Computed values

Task: estimate the PBEsol ΔSCF on r2SCAN+rVV10 geometries result for a surface Ru atom (bonded to O and 9 Ru, and to O of the adsorbate; 1.1 Å below the adsorbate-free surface's top heavy atom) beside intact adsorbed Si(OEt)4 on Ru(0001)-(2×2) with 0.25 ML of O in hcp sites (areal coverage of 0.99 per square nanometer) (remark: its lab check passed, but had no case like this).
Answer: Ru 3d5/2 core-level binding energy (CLBE, Fermi-level reference, aligned to one measured peak) 280.15 eV and Ru 3d5/2 binding energy shift relative to the substrate peak 0.16 eV